Compound, Space group, Case, Method, Remark, ΔEf [eV]
Ca2Ag3AlSn4, P-4m2, "neutral Ag interstitial, 30-atom cell, from the pure elements", OFR2, doubtful: it includes the strain energy of another functional's geometry, 1.21
FeCo4Al5, P4/mmm, "neutral v(Al) (site 2 of 3), vs. pure elements, 40 atoms/cell", DFT-PBEsol, -, 3.67
TiMo3Ge7Si, Pm, "neutral Ge vacancy (next to 2 Ge, 2 Mo and 2 Ti), 24-atom cell, from the pure elements", SevenNet-l3i5 (machine-learned potential), -, 1.61
Ca2MnWO6, P21/c, "neutral W-on-Mn antisite, 40-atom cell, from the pure elements", DFT-r2SCAN, not the ground state, 2.64
Cs2TaOCl5, I4mm, "neutral Cu interstitial, 36-atom cell, from the pure elements", DFT-PBEsol, -, 1.77
ScRh4Ga3, Pmmm, "neutral v(Rh) (next to 4 Ga and 4 Sc), vs. pure elements, 32 atoms/cell", DFT-HSE06, doubtful: it includes the strain energy of another functional's geometry, 2.15
KNa2Ag3P2, R-3m, "neutral v(Na), vs. pure elements, 32 atoms/cell", DFT-r2SCAN, -, 1.89
LaIr2CoAl4, R-3m, "neutral v(Al) (13-fold site), vs. pure elements, 32 atoms/cell", BEEF-vdW, -, 3.38
Pb3SnSe2Te2, R3m, "neutral Sn-on-Se antisite (next to 6 Pb), 32-atom cell, from the pure elements", DFT-r2SCAN, doubtful, 2.73
Zr2VCo3, R-3m, "neutral Va(Zr), vs. pure elements, 24 atoms/cell", DFT-HSE06, doubtful: it includes the strain energy of another functional's geometry, 1.97
ScZrCu4Ga2, P-6m2, "neutral Cu vacancy (next to 4 Cu, 3 Ga, 3 Sc and 1 Zr), 32-atom cell, from the pure elements", DFT-HSE06, doubtful: it includes the strain energy of another functional's geometry, 1.07
Ti2TaAg3Al6, I4mm, "neutral Ta-on-Ag antisite (next to 6 Ag, 2 Al and 4 Ti), 48-atom cell, from the pure elements", PET-MAD-S 1.6 (machine-learned potential), -, 0.74
Cd4HgS2Se3, P1, "neutral Hg(i), vs. pure elements, 30 atoms/cell", DFT-HSE06, -, 2.32
Ga5AlAs2Sb4, Pmm2, "neutral As(Ga) (site 1 of 5), vs. pure elements, 24 atoms/cell", WC, doubtful: it includes the strain energy of another functional's geometry, 1.54
Ti3Ir2NiAl3, P-62m, "neutral Ti vacancy, 27-atom cell, from the pure elements", r²SCAN+rVV10, -, 3.63
USb2O6, C2/m, "neutral v(O) (next to 1 U), vs. pure elements, 36 atoms/cell", rVV10, -, 3.93
TaW3SSe7, Pm, "neutral Se(i), vs. pure elements, 24 atoms/cell", rev-vdW-DF2, doubtful: it includes the strain energy of another functional's geometry, 3.13
TiPdNiAl, F-43m, "neutral Ti(Ni), vs. pure elements, 32 atoms/cell", DFT-PBEsol, -, 0.96
LaNi4Si, Cmmm, "neutral v(La), vs. pure elements, 36 atoms/cell", PET-OMAD-S (machine-learned potential), -, 3.69
Al6P4AsSb, Pm, "neutral v(P) (site 2 of 4), vs. pure elements, 48 atoms/cell", DFT-r2SCAN, -, 4.64
In3Ga5N8, Cm, "neutral v(Ga) (site 3 of 3), vs. pure elements, 32 atoms/cell", r²SCAN+rVV10, doubtful: it includes the strain energy of another functional's geometry, 7.45
NaSrTa2O6, Cmmm, "neutral O interstitial, 30-atom cell, from the pure elements", DFT-HSE06, doubtful: it includes the strain energy of another functional's geometry, -1.00
Ga6Te3Se2S, Cm, "neutral S(Se) (site 1 of 2), vs. pure elements, 36 atoms/cell", HSE06+D3(BJ), doubtful: it includes the strain energy of another functional's geometry, -0.26
In2Ga5P2As5, Imm2, "neutral v(As) (site 5 of 5), vs. pure elements, 28 atoms/cell", DFT-HSE06, doubtful: it includes the strain energy of another functional's geometry, 3.24
VW2TaS8, P3m1, "neutral O interstitial, 36-atom cell, from the pure elements", HSE06+D3(BJ), doubtful: it includes the strain energy of another functional's geometry, 0.65
Ta3Nb5P8, P1, "neutral Nb vacancy (site 1 of 3), 32-atom cell, from the pure elements", SCAN+rVV10, doubtful: it includes the strain energy of another functional's geometry, 4.91
HfTi3N, Pmn21, "neutral Hf interstitial, 30-atom cell, from the pure elements", r²SCAN+SOC, doubtful: it includes the strain energy of another functional's geometry, 3.36
Ti2Ta2Co, I4/mmm, "neutral Co(Ta), vs. pure elements, 25 atoms/cell", DFT-PBEsol, -, -0.66
Hf2TiSe2Te4, -, "neutral v(Te) (next to 1 Hf and 2 Ti) in a sheet, vs. pure elements, 27 atoms/cell", DFT-PBEsol, -, 1.92
TaNbWMo, Cmm2, "neutral Nb(Mo), vs. pure elements, 36 atoms/cell", DFT-r2SCAN, -, 0.14
CdZn6Te7, R3m, "neutral v(Te) (site 4 of 7), vs. pure elements, 42 atoms/cell", DFT-r2SCAN, -, 3.35
Ga5AlSb6, Pmm2, "neutral v(Sb) (site 1 of 4), vs. pure elements, 24 atoms/cell", DFT (LDA), doubtful, 2.98